First-principles data

Within DFT (PBEsol), the (10-10) surface of CoO (P63mc) (film thickness 11.7 Å) (remark: not the ground state; doubtful) is found to have a largest spin moment on one atom of 2.027 μB.

Cu3Pd3In2SnSb (Pm) was studied in optB86b-vdW, where its density of states within about 0.4 eV of the Fermi level equals 0.315 states/eV per atom.